Calculated properties

## rhombohedral titanium chromium carbide (TiCrC) (R3m, #160), (11-20) surface, 5.9 Å thin film
WC results
work function: 3.33 eV

## orthorhombic Ta-W-Mo compound TaW5Mo (Fmm2, #42), (010) surface, 11.2 Å thin film
r2SCAN+SOC results
work function: 4.84 eV

## cubic Au-Bi compound AuBi (Fm-3m, #225), (110) surface, 14.4 Å thin film
HISS+SOC results
work function: 4.47 eV

## monoclinic scandium nickel silicide (Sc2Ni2Si) (C2/c, #15), (010) surface, 7.5 Å thin film
r²SCAN results
work function: 3.69 eV

## hexagonal europium gold arsenide (EuAuAs) (P63/mmc, #194), (11-20) surface, 6.6 Å thin film
HISS results
work function: 4.29 eV

## tetragonal Ti-Mo-Al compound Ti2MoAl (P4/mmm, #123), (110) surface, 11.4 Å thin film
HSEsol+SOC results
work function: 4.64 eV

## hexagonal iridium boride (IrB3) (P-6m2, #187), (11-20) surface, 8.7 Å thin film
r2SCAN+D3(BJ)+SOC results
work function: 5.53 eV

## tetragonal Ag2CuSbSe4 (I-42m, #121), (100) surface, 5.7 Å thin film
BEEF-vdW results
work function: 5.11 eV

## Mo2VSe5Te (Cm), sheet, 2 layers
rVV10 results
remark: doubtful
work function: 5.46 eV

## Sr-Ca-Pt-Au compound SrCaPtAu, slab cut parallel to the (110) plane, approximately 8 Å thick
r²SCAN results
remark: doubtful: the k-mesh, or the interpolation on it, may be too coarse
work function: 2.72 eV

## Hf2S (P63/mmc), (10-11) surface, 11.2 Å film
r²SCAN results
work function: 4.11 eV

## tetragonal Zr-Nb-Pd compound Zr2Nb2Pd (I4/mmm, #139), (101) surface, 13.1 Å thin film
GGA-PBEsol results
work function: 3.35 eV